DFT results

At the PBEsol level, the (11-20) facet of CoPdNi4 (space group P3m1, No. 156) (7.6-Å-thick slab) shows an electronic density of states near the Fermi level (within about 0.2 eV) of 1.508 states/eV per atom, a spin polarisation near the Fermi level of -76.01 % and a largest on-site spin moment of 1.956 μ_B.
According to PBEsol, CsLiHgF6 (space group P312, No. 149) (remark: doubtful: the cells may differ in a second way, such as a distortion that only some of them made, so their differences needn't come from the stated change) has an electronic density of states near the Fermi level (within about 0.4 eV) of 0.606 states/eV per atom.